Calculated properties

| compound | case | method | mean Bader charge of V [e] | mean Bader charge of Hf [e] | mean Bader charge of Zr [e] | mean Bader charge of O [e] | mean Bader charge of N [e] |
|---|---|---|---|---|---|---|---|
| Hf0.5Zr0.5O2 (polar orthorhombic, No. 29) doped with V on 12.5% of cation sites and N on 6.25% of anion sites | stress-free, one quasi-random Hf14Zr14V4O60N4 cell | r2SCAN+rVV10 | 2.19 | 2.73 | 2.68 | -1.33 | -1.20 |